DFT results

- Ir2Mo [P2_1/m]: r2SCAN, from the Fermi surface mean plasma frequency 4.14 eV
- KTiO4H3 [R-3c]: HSE06 hybrid DFT net magnetization 0.0 μB per atom
- Sr2InSb2F [P42/mcm], (110) surface: r2SCAN+rVV10 γ_surf 0.5 J/m²
- Mn2Sc2SiO12 [P-1]: r2SCAN+rVV10 ΔEf -2.2 eV atom⁻¹
- Co8Y7O24 [Cm]: r2SCAN meta-GGA shear modulus 82 GPa, E-modulus 214 GPa
- TbAgRb2Cl6 [R-3], spin-restricted: r2SCAN+rVV10 crystallographic density Dx 3.73 g/cm^3
- Pt4V3 [Amm2]: r2SCAN meta-GGA theoretical band-gap energy 0.0 eV
- TaBa2P3 [Cmcm]: r2SCAN meta-GGA net magnetization 0.0 μB per atom